Simulation summary

r2SCAN run on Y3Al3Ti2O12 in Ia-3d, No. 230 (remark: the magnetic order is undecided) finished: magnetic moment = 0.10 μB per atom
r2SCAN+D4 run on Zr2Te2I in P-3m1 finished: magnetic moment = 0.00 μB per atom
r2SCANh run on Hf16Ti7IrO47F in Amm2 finished: magnetic moment = 0.00 μB per atom
r2SCAN run on Nb3MoN6 in Pmc21 finished: magnetic moment = 0.00 μB per atom
r2SCAN run on LiLu2Te4 in R-3m finished: magnetic moment = 0.00 μB per atom
r2SCAN run on ZrO2 in R-3, No. 148 finished: magnetic moment = 0.00 μB per atom
r2SCAN run on ordered Ba0.5Ca0.5Sc3Au4Ge4 in P3, No. 143 finished: magnetic moment = 0.00 μB per atom
r2SCAN run on ScNi4P3 in P4/mmm, No. 123 finished: magnetic moment = 0.00 μB per atom
r2SCAN+U run on calcite-type CrBO3 (remark: the magnetic order is undecided) finished: magnetic moment = 0.60 μB per atom
HSE06 run on CsLaTh2O6 in P21/m, No. 11 finished: magnetic moment = 0.00 μB per atom
r2SCAN run on Mn16Ni3ZnBi8 in P422, No. 89 finished: magnetic moment = 2.33 μB per atom
r2SCAN+rVV10 run on BaSrC3 in P21/m finished: magnetic moment = 0.00 μB per atom
r2SCAN run on Ir2Au2Be3 in I4/mmm finished: magnetic moment = 0.00 μB per atom
r2SCAN run on Th3As in Pbcm, No. 57 finished: magnetic moment = 0.00 μB per atom
r2SCANh run on Cd2Zn2PS2Br in P2221, No. 17 finished: magnetic moment = 0.00 μB per atom
r2SCAN+U+rVV10 run on K2ScMo2O8F in P42/m, No. 84 finished: magnetic moment = 0.00 μB per atom
r2SCAN+rVV10 run on Ag2CdSnSe4 in Pm, No. 6 finished: magnetic moment = 0.00 μB per atom
r2SCAN run on K4ZnO3 in P-1, No. 2 finished: magnetic moment = 0.00 μB per atom
r2SCAN+rVV10 run on NaMg2Hf2Zr in P-6m2 finished: magnetic moment = 0.00 μB per atom
r2SCAN+D4 run on TaSe5 in Cmcm, No. 63 finished: magnetic moment = 0.00 μB per atom
r2SCAN run on Ca8As2S5 in C2/m, No. 12 finished: magnetic moment = 0.00 μB per atom
r2SCAN run on Ni9Pt in P2/m, No. 10 (remark: the magnetic order is undecided) finished: magnetic moment = 0.70 μB per atom
r2SCAN run on Ir3Si in Cmcm finished: magnetic moment = 0.00 μB per atom
r2SCAN run on LaLuB2O6 in P21/c, No. 14 finished: magnetic moment = 0.00 μB per atom
r2SCAN run on Mg2Zn22S23 in Pm, No. 6 finished: magnetic moment = 0.00 μB per atom
r2SCAN+rVV10 run on ordered In2Se1.5S1.5 in I41md, No. 109 finished: magnetic moment = 0.00 μB per atom
r2SCAN run on Ti16IrPt15Ge16 in I-43m finished: magnetic moment = 0.00 μB per atom
r2SCAN run on Ti4GaC3Te in R3m, No. 160 finished: magnetic moment = 0.00 μB per atom
r2SCAN run on Sr3Sb2O6 in R-3, No. 148 finished: magnetic moment = 0.00 μB per atom
r2SCAN+rVV10 run on NiNb3F18 in R-3 (remark: the magnetic order is undecided) finished: magnetic moment = 0.14 μB per atom
r2SCAN run on CuVO4 in Imma, No. 74 finished: magnetic moment = 0.00 μB per atom
r2SCAN run on Pt2CoAl in P4/mmm, No. 123 finished: magnetic moment = 0.00 μB per atom